We ran DFT-LDA on an Y(i)⁰ center in Y2PTe (R-3m) (periodic cell with 28 atoms) and found that its electronic density of states near the Fermi level (within about 0.4 eV) is 0.427 states/eV per atom.

When Nb substituting for Ti (next to 4 Al and 8 Ti) in Ti5Zn2Al (I4/mmm) (1 in 20) is calculated with DFT-LDA, the electronic density of states near the Fermi level (within about 0.4 eV) is 1.040 states/eV per atom.

We ran vdW-DF on La2BiO2 (I4/mmm) and found that its electronic density of states near the Fermi level (within about 0.4 eV) is 0.178 states/eV per atom.

When Sc-site vanadium (13-fold site) in Sc5P4O (I4) (1/15 substitution) is calculated with vdW-DF, the electronic density of states near the Fermi level (within about 0.4 eV) is 0.260 states/eV per atom, the degree of spin polarisation around EF is 18.21 %, the net μ_spin per cell is 2.314 μ_B and the maximum site-projected spin moment is 2.115 μ_B.

When Ag substituting for Pd (site 2 of 2) in YPd4P2 (C2/m) (1 in 16) is calculated with r²SCAN+rVV10, the electronic density of states near the Fermi level (within about 0.4 eV) is 0.370 states/eV per atom.

When FeCo5Al6 (Cmmm) is calculated with WC, the electronic density of states near the Fermi level (within about 0.4 eV) is 0.446 states/eV per atom.

We ran DFT-LDA on an O(N) center in ScZrN (P3m1) (1/9 substitution) and found that its electronic density of states near the Fermi level (within about 0.4 eV) is 0.804 states/eV per atom.

When IrB3 (P6_3/mmc) is calculated with DFT-LDA, the electronic density of states near the Fermi level (within about 0.4 eV) is 0.418 states/eV per atom.

When a v(Gd)⁰ center in cubic Laves phase GdNi2 (periodic cell with 24 atoms) is calculated with DFT (r2SCAN), the electronic density of states near the Fermi level (within about 0.4 eV) is 0.752 states/eV per atom, the degree of spin polarisation around EF is 30.30 %, the net μ_spin per cell is 48.59 μ_B and the maximum site-projected spin moment is 7.191 μ_B.

We ran optB88-vdW on ScAg2O4 (I4_1/a) and found that its electronic density of states near the Fermi level (within about 0.4 eV) is 0.511 states/eV per atom.

We ran DFT (PBEsol) on a Zr(Y) center in LaYOs4 (F-43m) (1/4 substitution) and found that its electronic density of states near the Fermi level (within about 0.4 eV) is 1.051 states/eV per atom.

When a W(Ta) center (site 2 of 2) in Ti3Ta2NbRu6 (P4mm) (1/4 substitution) is calculated with HSE12s, the electronic density of states near the Fermi level (within about 0.4 eV) is 0.577 states/eV per atom.

When a P(S) center in AgCu2GaS4 (I-42m) (1/16 substitution) is calculated with DFT (PBEsol), the electronic density of states near the Fermi level (within about 0.4 eV) is 0.560 states/eV per atom.

We ran OFR2 on Rh3CuAl2 (P4/mmm) and found that its electronic density of states near the Fermi level (within about 0.4 eV) is 0.593 states/eV per atom.

We ran r²SCAN-L on Ti2In2AgAl3 (Pmmm) and found that its electronic density of states near the Fermi level (within about 0.4 eV) is 0.417 states/eV per atom.

When a Sc(Ca) center in Sr2CaAu2 (P4/mbm) (1/6 substitution) is calculated with r²SCAN+SOC, the electronic density of states near the Fermi level (within about 0.4 eV) is 0.623 states/eV per atom.

When TaAu2 (Cmmm) is calculated with DFT (PBEsol), the electronic density of states near the Fermi level (within about 0.4 eV) is 0.351 states/eV per atom, the VRH shear modulus G is 72.70 GPa, the aggregate Young's modulus Y (VRH) is 196.3 GPa, the Poisson's ratio (Voigt–Reuss–Hill average) is 0.350, the longitudinal sound velocity vl (polycrystalline) is 4.077 km s⁻¹ and the S-wave velocity of the polycrystalline material is 1.959 km s⁻¹.

When a Sc(Fe) center in L12 FePd3 (Pm-3m) (1/8 substitution) is calculated with HSE12s, the electronic density of states near the Fermi level (within about 0.4 eV) is 0.382 states/eV per atom, the degree of spin polarisation around EF is -34.12 %, the net μ_spin per cell is 32.75 μ_B and the maximum site-projected spin moment is 4.028 μ_B.

When a v(Zr)⁰ center (site 2 of 2) in MgZr6Sn (P-6m2) (periodic cell with 24 atoms) is calculated with DFT (PBEsol), the electronic density of states near the Fermi level (within about 0.4 eV) is 0.996 states/eV per atom.

When a Mg(Sc) center in Sc4Os7Ge6 (Im-3m) (1/8 substitution) is calculated with DFT (r2SCAN), the electronic density of states near the Fermi level (within about 0.4 eV) is 0.727 states/eV per atom.

We ran DFT (PBEsol) on a Fe(Ni) center in Sc4IrNi2Cu (R-3m) (25% Fe doping) and found that its electronic density of states near the Fermi level (within about 0.4 eV) is 0.623 states/eV per atom.

When a Hf(Zr) center in ZrNbN2 (P6_3mc) (12.5% Hf doping) is calculated with DFT (r2SCAN) (remark: doubtful: the cells may differ in a second way, such as a distortion that only some of them made, so their differences needn't come from the stated change), the electronic density of states near the Fermi level (within about 0.4 eV) is 0.352 states/eV per atom.

When a Lu(Y) center (18-fold site) in YPd3AuB (P6/mmm) (1/6 substitution) is calculated with r²SCAN+SOC, the electronic density of states near the Fermi level (within about 0.4 eV) is 0.365 states/eV per atom.

We ran r²SCAN+SOC on a Si(C) center (next to 1 Al) in Y5Al3C4 (P4/mbm) (1/16 substitution) and found that its electronic density of states near the Fermi level (within about 0.4 eV) is 0.285 states/eV per atom.